Calculated properties

According to DFT-HSE06, CaInGe (P63/mmc) has an elastic constant C33 of 49.99 GPa, an elastic constant C44 of 35.09 GPa and a Poisson's ratio (Hill average) of 0.252.
At the DFT-PBEsol level, RhPt2Zn4 (I4/mmm) shows an elastic constant C33 of 189.3 GPa, an elastic constant C44 of 92.65 GPa and a Poisson's ratio (Hill average) of 0.338.